We ran PET-MAD-S 1.6 (machine-learned potential) on Bi substituting for Sb (4-fold site) in BaPdAgSb2 in Cmme (1 in 12) and found that its substitution energy is 0.29 eV.
When a substitutional Hf impurity at the Sc site in In2N4ScY in C2/m (1 out of 4) is calculated with hybrid DFT (HSE06), the substitution energy is 0.70 eV.
We ran WC on a substitutional Hf impurity at the Zr site (12-fold site) in Cu4Si4Zr3 in C2/m (1 out of 9) (remark: doubtful: it includes the strain energy of another functional's geometry) and found that its substitution energy is 0.25 eV.
We ran DFT-PBEsol on a substitutional Hg impurity at the Zn site in MgPd9Zn2 in P4/mmm (1 out of 8) and found that its substitution energy is 0.72 eV.
We ran DFT (r2SCAN) on a substitutional Sb impurity at the Ti site in O3SrTi in Imma (1 out of 6) and found that its substitution energy is 6.50 eV.
We ran r2SCAN+rVV10 on a substitutional Ni impurity at the Pd site (site 2 of 3) in Au2Cu3Pd3 in Pmmm (1 out of 12) and found that its substitution energy is 0.68 eV.
When Nb substituting for Au (next to 10 Au and 2 Sn) in Au5Sn in R32 (1 in 20) is calculated with SevenNet-l3i5 (machine-learned potential) (remark: doubtful: it relaxed to a cell whose proportions differ from the given one's by over 8%), the substitution energy is 0.16 eV.
When Sc substituting for Zr in Zr2AuB2 in Cmmm (1 in 12) is calculated with r2SCAN+D3(BJ)-ATM, the substitution energy is 0.19 eV.